baddeleyite-type HfO$_{2}$, Os$_{Hf}$ defect, total magnetic moment 2 μB for q = +2 and 3 μB for q = +1; DFT (r2SCAN) (remark: a lower electronic state was found; such values missed their lab check); energy released on relaxing charge state +2 from the equilibrium geometry of charge state +1 to its own: 1.17 eV; S (q = +2, from the q = +1 geometry): 33; effective harmonic phonon energy of the q = +2 potential energy curve in the +2/+1 configuration coordinate diagram: 30 meV; energy released on relaxing charge state +1 from the equilibrium geometry of charge state +2 to its own: 1.51 eV; S (q = +1, from the q = +2 geometry): 60; effective harmonic phonon energy of the q = +1 potential energy curve in the +2/+1 configuration coordinate diagram: 22 meV
beta-Ga$_{2}$O$_{3}$, V$_{O}$ defect, oxygen site having 3 gallium neighbours, mean distance 1.91 Å, excess of spin-up over spin-down worth 0 μB at charge +2 and 1 μB at charge +1, charge +2 relaxed to a metastable form; HISS (remark: one charge is never the lowest (negative U); such values missed their lab check); energy released on relaxing charge state +2 from the equilibrium geometry of charge state +1 to its own: 1.97 eV
Si, Ni$_{i}$–S$_{Si}$, overall spin moment 0 μB when the defect charge is 0, 1 μB when it is -1, metastable arrangement when it is 0; hybrid DFT (HSE06) (remark: it has rearranged away from the named sites; such values missed their lab check); energy released on relaxing charge state 0 from the equilibrium geometry of charge state -1 to its own: 0.11 eV; S (q = 0, from the q = -1 geometry): 5.3; effective harmonic phonon energy of the q = 0 potential energy curve in the 0/-1 configuration coordinate diagram: 21 meV; energy released on relaxing charge state -1 from the equilibrium geometry of charge state 0 to its own: 0.11 eV; S (q = -1, from the q = 0 geometry): 5.3; effective harmonic phonon energy of the q = -1 potential energy curve in the 0/-1 configuration coordinate diagram: 21 meV
GaSb, Ru$_{Ga}$ defect; hybrid DFT (HSE06) (remark: an unsure finite-size correction; unreliable, as a larger cell changes the relaxation energy greatly); lattice relaxation energy for electron capture by the +1 charge state: 0.16 eV; average phonon energy ⟨ħω⟩ for electron trapping at a defect of charge +1: 16 meV
β-Si$_{3}$N$_{4}$, V$_{N}$–Ge$_{Si}$, N site, CN = 3 (Si), d$_{avg}$ = 1.73 Å, M = 0 μB (q = +3), 1 μB (q = +2); DFT (r2SCAN) (remark: one charge is never the lowest (negative U); one charge would lose its carrier to a band; from an extrapolated curve; such values missed their lab check); energy released on relaxing charge state +3 from the equilibrium geometry of charge state +2 to its own: 1.35 eV
4H-SiC (space group P6$_{3}$mc, #186), Ag$_{i}$ defect, overall spin moment 1 μB when the defect charge is +2, 0 μB when it is +1, metastable arrangement when it is +1; HISS (remark: such values missed their lab check); energy released on relaxing charge state +2 from the equilibrium geometry of charge state +1 to its own: 0.34 eV; S (q = +2, from the q = +1 geometry): 4.7; effective harmonic phonon energy of the q = +2 potential energy curve in the +2/+1 configuration coordinate diagram: 65 meV; energy released on relaxing charge state +1 from the equilibrium geometry of charge state +2 to its own: 0.36 eV; S (q = +1, from the q = +2 geometry): 4.7; effective harmonic phonon energy of the q = +1 potential energy curve in the +2/+1 configuration coordinate diagram: 68 meV
GaN, Pt$_{Ga}$ defect, total magnetic moment 3 μB for q = 0 and 2 μB for q = -1; HISS (remark: such values missed their lab check); energy released on relaxing charge state 0 from the equilibrium geometry of charge state -1 to its own: 0.66 eV; S (q = 0, from the q = -1 geometry): 27; effective harmonic phonon energy of the q = 0 potential energy curve in the 0/-1 configuration coordinate diagram: 20 meV; energy released on relaxing charge state -1 from the equilibrium geometry of charge state 0 to its own: 0.53 eV; S (q = -1, from the q = 0 geometry): 21; effective harmonic phonon energy of the q = -1 potential energy curve in the 0/-1 configuration coordinate diagram: 20 meV
zinc-blende GaAs (space group F-43m), P on Ga's site, net spin 1 μB at charge +1 and 0 μB at charge 0, in a metastable form at charge 0; HISS (remark: the same atoms are lower as another defect; such values missed their lab check); energy released on relaxing charge state +1 from the equilibrium geometry of charge state 0 to its own: 0.15 eV; S (q = +1, from the q = 0 geometry): 8.1; effective harmonic phonon energy of the q = +1 potential energy curve in the +1/0 configuration coordinate diagram: 17 meV; energy released on relaxing charge state 0 from the equilibrium geometry of charge state +1 to its own: 0.15 eV; S (q = 0, from the q = +1 geometry): 8.0; effective harmonic phonon energy of the q = 0 potential energy curve in the +1/0 configuration coordinate diagram: 18 meV
low quartz (SiO$_{2}$), As$_{O}$ defect, total magnetic moment 0 μB for q = +1 and 1 μB for q = 0; DD-r2SCAN (remark: the spin is unsure; a lower electronic state was found; a lower state was found; such values missed their lab check); energy released on relaxing charge state +1 from the equilibrium geometry of charge state 0 to its own: 0.99 eV; S (q = +1, from the q = 0 geometry): 28; effective harmonic phonon energy of the q = +1 potential energy curve in the +1/0 configuration coordinate diagram: 27 meV; energy released on relaxing charge state 0 from the equilibrium geometry of charge state +1 to its own: 1.06 eV; S (q = 0, from the q = +1 geometry): 29; effective harmonic phonon energy of the q = 0 potential energy curve in the +1/0 configuration coordinate diagram: 28 meV
GaP, W$_{Ga}$ defect, total magnetic moment 1 μB for q = 0 and 0 μB for q = -1; DD-r2SCAN (remark: such values missed their lab check); energy released on relaxing charge state 0 from the equilibrium geometry of charge state -1 to its own: 0.08 eV; S (q = 0, from the q = -1 geometry): 2.9; effective harmonic phonon energy of the q = 0 potential energy curve in the 0/-1 configuration coordinate diagram: 24 meV; energy released on relaxing charge state -1 from the equilibrium geometry of charge state 0 to its own: 0.08 eV; S (q = -1, from the q = 0 geometry): 2.9; effective harmonic phonon energy of the q = -1 potential energy curve in the 0/-1 configuration coordinate diagram: 24 meV
diamond-cubic Ge (space group Fd-3m), Au on Ge's site, net spin 0 μB at charge +1 and 1 μB at charge 0; HISS (remark: the spin is unsure; such values missed their lab check); energy released on relaxing charge state +1 from the equilibrium geometry of charge state 0 to its own: 0.07 eV; S (q = +1, from the q = 0 geometry): 5.9; effective harmonic phonon energy of the q = +1 potential energy curve in the +1/0 configuration coordinate diagram: 11 meV; energy released on relaxing charge state 0 from the equilibrium geometry of charge state +1 to its own: 0.08 eV; S (q = 0, from the q = +1 geometry): 6.7; effective harmonic phonon energy of the q = 0 potential energy curve in the +1/0 configuration coordinate diagram: 12 meV
monoclinic InGaZnO$_{4}$ (space group P2/m, #10), N$_{O}$ defect, cation-ordered model, O sublattice site surrounded by 3 In + 1 Zn at 2.12 Å on average, spin moment 1 μB at charge +4 and 2 μB at charge +3, higher-energy local minimum at charge +3; DFT (r2SCAN) (remark: it has rearranged away from the named sites; one charge is never the lowest (negative U); an unsure charge correction; such values missed their lab check); energy released on relaxing charge state +4 from the equilibrium geometry of charge state +3 to its own: 0.93 eV; S (q = +4, from the q = +3 geometry): 42; effective harmonic phonon energy of the q = +4 potential energy curve in the +4/+3 configuration coordinate diagram: 18 meV; effective harmonic phonon energy of the q = +3 potential energy curve in the +4/+3 configuration coordinate diagram: 14 meV